Simulation summary

* CaMg (Pm-3m): DFT-LDA bulk modulus 29 GPa
* MnCoAl2 (P4/mmm), on the lattice of MnCoZn2: DFT (PBEsol) density of states within about 0.2 eV of the Fermi level 0.661 states/eV per atom, mean Fermi velocity 4.330 10⁵ m/s, spin polarisation near the Fermi level -45.33 %, largest spin moment on one atom 2.515 μB, magnetocrystalline anisotropy (positive for an easy axis) 0.064 meV/atom, magnetocrystalline anisotropy per volume (positive for an easy axis) 0.839 MJ/m³
* Zr4MgN5 (Immm), -1.5% equibiaxial strain in (001): r2SCAN meta-GGA density of states within about 0.2 eV of the Fermi level 0.234 states/eV per atom, energy relative to the unstrained cell 8.900 meV/atom, mean in-plane stress, positive in tension -8.210 GPa
* ordered Mg0.5Hg0.5PbAs2 (I-4), +1% (001) biaxial strain, out-of-plane dimension fixed: r2SCAN meta-GGA energy relative to the unstrained cell 1.832 meV/atom, mean in-plane stress, positive in tension 0.993 GPa
* MnGaLi2Se4 (P2/m), antiferromagnetic order between adjacent (001) planes: r2SCAN meta-GGA density of states within about 0.4 eV of the Fermi level 0.226 states/eV per atom, largest spin moment on one atom 3.878 μB
* AuPd2Fe (R-3m): vdW-DF-cx density of states within about 0.2 eV of the Fermi level 0.635 states/eV per atom, mean Fermi velocity 4.980 10⁵ m/s, spin polarisation near the Fermi level -55.77 %, largest spin moment on one atom 2.975 μB
* Hg3Sc2Sb4 (P-43m), ε = +3.6% along [110], all other strain components zero: HSE06 hybrid DFT computed smallest direct gap 1.016 eV
* SnTi2Ca2O8 (C2/m), uniaxial strain ε = +3% along [001]: HSE06 hybrid DFT longest distance from Ti to its first shell of neighbours 2.103 Å, mean transverse strain -0.961 %
* TiAl2BaO6 (R3), R3 configuration, 33% heteroatomic pairs: MACE-MPA-0 (machine-learned potential) volume 14.5 Å³ per atom
* Ni6LuSe8 (Fm-3m), same cell size and shape as LuCu6Se8: r2SCAN meta-GGA density of states within about 0.4 eV of the Fermi level 1.115 states/eV per atom
* InZnTi (P63/mmc): HSE06 hybrid DFT lowest optical phonon at the zone centre (negative if imaginary) 49.57 cm⁻¹
* Mg3MoN4 (C2/m): HSEsol computed band gap 2.85 eV
* ZnCu2Re (P4/mmm): MACE-MPA-0 (machine-learned potential) bulk modulus 189 GPa
* Ni3LuSi2 (P6/mmm), +1% equibiaxial strain in (0001): r2SCAN meta-GGA lattice constant a 5.130 Å, lattice constant c 3.564 Å, density 8.325 g/cm³, mean distance to the nearest neighbour 2.425 Å, shortest distance from Lu to its first shell of neighbours 2.962 Å, longest distance from Lu to its first shell of neighbours 3.123 Å
* TiCdSeO6 (P-31c): DFT (PBEsol) bulk modulus 131 GPa
* CrSrO2 (P4/mmm), +2% equibiaxial strain in (100): HSE06 hybrid DFT net moment 0.00 μB per atom